Task: estimate the r²SCAN result for MgK2S2(010) surface [Ibam, #72].
Answer: valence band maximum below the vacuum level 4.05 eV

Task: estimate the Meep, on r2SCAN result for NiCa3Ge3 [C2/m, #12].
Answer: dense L/S contrast of the mask 94.6 % and reticle-induced offset in best focus between two pitches 9.1 nm

Q: What does r²SCAN give for Zr2YN3(110) surface [I4/mmm, #139]?
A: The work function φ is 1.80 eV.

Q: What does AMSET without the carriers' screening of phonons (r2SCAN's bands fitted to HSE06's, with spin-orbit coupling) give for Al2GeTe [I-42d, #122]?
A: The relative contribution of polar optical phonons to electron scattering in the pure crystal at 600 K is 89 %, the AMSET n-type PF_best/PF_worst at 600 K and the optimal doping for the best axis is 1.6, the maximum n-type power factor along the best axis at 600 K (AMSET) is 35.2 μW/(cm K²), the n-type electrical conductivity from AMSET at a carrier density of 10¹⁹ cm⁻³ and T = 600 K is 111 S/cm and the μe (n = 10¹⁹ cm⁻³, 600 K, AMSET) is 70 cm² V⁻¹ s⁻¹.

Task: estimate the r²SCAN result for Ni2BiO4 [Fd-3m, #227].
Answer: V/N 11.9 A^3/atom

Task: estimate the r2SCAN+rVV10 result for the (103) surface of Ni4Pd5 [Immm].
Answer: work function φ 4.87 eV

Task: estimate the HSEsol result for tetragonal LaVO4 [I41/amd].
Answer: computed Eg (direct) 4.70 eV and density 4.76 g/cm^3

Q: What does r2SCAN+DMFT at 600 K with a fixed double counting give for CoMn7 [Im-3m, #229]?
A: The sensitivity of the electrical resistivity to a factor-of-ten decrease in the assumed scattering rate is 4 %, the DMFT power factor in the paramagnetic state at 600 K is 0.3 μW/(cm K²) and the κel (DMFT, PM phase, T = 600 K) is 11.8 W/m-K.

Task: estimate the HSEsol result for ordered Mg0.75Cd0.25S [R-3m, #166].
Answer: computed bandgap energy 2.83 eV

Q: What does HSE06 with 10% exact exchange give for InV2O5 [C2/c] (share: 10)?
A: The Eg (HSE06, α = 10%) is 0.00 eV.

Q: What does r²SCAN give for GaCr4S8 [F-43m]?
A: The V/N is 18.5 A^3/atom.

Q: What does r²SCAN give for Tb2BaTe4 [Pnma, #62] (remark: 4f levels left out)?
A: The computed bandgap energy is 1.12 eV.

Q: What does HSE give for Al2Zn4O7 [P63/mmc, #194]?
A: The computed bandgap energy is 3.31 eV.

Q: What does r²SCAN give for CaV2O6 [C2/m]?
A: The net magnetization is 0.00 Bohr magnetons per atom.

Q: What does Boltzmann equation in r2SCAN+rVV10 give for zinc-blende InAs [F-43m]?
A: The off-diagonal share of the lattice thermal conductivity at 300 K from r2SCAN Boltzmann transport is 0.84 %, the ratio of largest to smallest principal lattice thermal conductivity at 300 K from the phonon Boltzmann equation at the r²SCAN level is 1.00, the worst-direction phonon thermal conductivity kph at 300 K (Boltzmann transport, r2SCAN) is 26.83 W/m-K, the mean relative phonon linewidth at 300 K (BTE, r2SCAN) is 0.96 %, the lattice thermal conductivity (κxx + κyy + κzz)/3 at 300 K (r2SCAN, BTE) is 26.83 W/m-K and the orientationally averaged lattice contribution to the thermal conductivity for a crystallite size of 20 nm at 300 K (vdW-corrected r2SCAN) is 3.47 W/m-K.
Experiment gives it a thermal conductivity of 0.27 W/(cm K) (zincblende).

Task: estimate the r2SCAN+U result for MgFeAl6Si2O18B2 [Pmc21, #26].
Answer: shear modulus G 85 GPa and elastic modulus (E) 215 GPa